Q: What does TASK give for cubic Laves phase Al2La (remark: not checked against measurements)?
A: The ρ₀λ figure of merit in the constant-mean-free-path approximation is 17.8 ×10⁻¹⁶ Ω m².